We ran MACE-MPA-0 (machine-learned potential) on CsCNO [Pnma] and found that its lowest zone-center optical phonon frequency (negative if imaginary) is 28.93 cm-1.

We ran DFT-PBEsol on ordered CuInS1.5Se0.5 [C2] (+1% uniaxial strain along [010]) and found that its lowest zone-center optical phonon frequency (negative if imaginary) is 66.70 cm-1.

When Zn5C2Te [P-62m] is calculated with BLYP+D3, the lowest zone-center optical phonon frequency (negative if imaginary) is 55.94 cm-1.

We ran SevenNet-l3i5 (machine-learned potential) on ordered Al0.5InGa0.5O3 [R3] and found that its lowest zone-center optical phonon frequency (negative if imaginary) is 136.6 cm-1.